Computed values

Ag3Pd(100) surface (space group Pmmn, orthorhombic), 4.7 Å slab; DFT (PBEsol); electron work function: 4.9 eV
Al4InAs3Sb2(010) surface (space group Imm2, orthorhombic), 8.4 Å slab; SCAN; CBM depth below vacuum: 4.1 eV